Computed values

Compound & Space group & Functional & Result \\
\hline
ZrAuZn11 & C2/m & r²SCAN & ε_2^inter(3 eV) 27; ε_2^inter(5 eV) 5.4 \\
TlPd2S3 & P-3m1 & r²SCAN & E_hull 0.0 meV/atom; E_coh 3.65 eV per atom; ρ 6.55 g/cm³; formation energy E_f calculated with spin–orbit coupling (SOC) -0.434 eV per atom \\
La4Sb3Te & I4/mmm & r2SCAN+rVV10 & elastic tensor component C11 147 GPa; elastic tensor component C12 15.0 GPa; elastic tensor component C13 15.1 GPa; elastic tensor component C33 147 GPa; elastic tensor component C44 20.5 GPa; elastic tensor component C66 20.7 GPa \\
KYZnBr6 & P-31c & r2SCAN+rVV10 & d_NN(Zn–Br) 2.63 Å; d_NN(Y–Br) 2.79 Å; d_NN(K–Br) 3.22 Å \\
Sc3GeC & Cmcm & r²SCAN & C 2p electron count per atom (filled states) 3.5; C 2p-band center vs. E_F (occupied states) -2.47 eV \\
NaLi2TaSe4 & P-42m & r2SCAN+rVV10 & effective mass of conduction electrons within the a–b plane 1.4 m₀; electron effective mass along c 2.9 m₀ \\
EuZn13 & Fm-3c & r²SCAN & magnetisation μ_0M 0.38 T; spin polarization at the Fermi level 20 % \\
Ca2LaZn2 & Cmcm & r²SCAN & V_zz(La) -4.14 ×10²¹ V/m²; EFG asymmetry (La) 0.09; abs(C_Q) for La 20.6 MHz; highest La NQR frequency 4.42 MHz \\